Simulation summary

Task: estimate the r²SCAN result for SrAl2H8 (space group C2/m).
Answer: average electron effective mass 0.57 m₀

Q: What does r²SCAN give for DyZn3P3 (space group P63/mmc)?
A: The average electron effective mass is 0.50 m₀.

Task: estimate the r²SCAN+rVV10 result for C12H20Cl2N2OPt (space group P-1).
Answer: average electron effective mass 5.20 m₀

Task: estimate the r²SCAN+U result for Cu2ScCrO4 (space group P-3m1).
Answer: average electron effective mass 1.10 m₀

Task: estimate the r²SCAN+rVV10 result for SrMgCdBr6 (space group P-31c).
Answer: average electron effective mass 0.41 m₀

Q: What does r²SCAN give for Na3HF2 (space group Immm)?
A: The average electron effective mass is 0.73 m₀.

Task: estimate the r²SCAN result for CaBiPuO6 (space group P-31c).
Answer: average electron effective mass 18.00 m₀

Task: estimate the r²SCAN+rVV10 result for Rb3CeBi2S6 (space group C2/m).
Answer: average electron effective mass 1.00 m₀

Task: estimate the r²SCAN+U result for FrTiVF6 (space group Imma).
Answer: average electron effective mass 6.70 m₀

Task: estimate the r²SCAN+rVV10 result for Sr5As2OS (space group P4/mmm).
Answer: average electron effective mass 0.35 m₀

Task: estimate the r²SCAN result for Ca3SiO4Cl2 (space group P21/c).
Answer: average electron effective mass 0.57 m₀

Q: What does r²SCAN give for NdBi2O4Cl (space group P4/mmm)?
A: The average electron effective mass is 0.30 m₀.